First-principles data

Ni2MnFe intermetallic (P4/mmm, No. 123) by HSE06 hybrid DFT (remark: doubtful: it includes the strain energy of another functional's geometry) => excess enthalpy over a mechanical mixture of P4/mmm NiFe and P4/mmm NiMn 265.4 meV per atom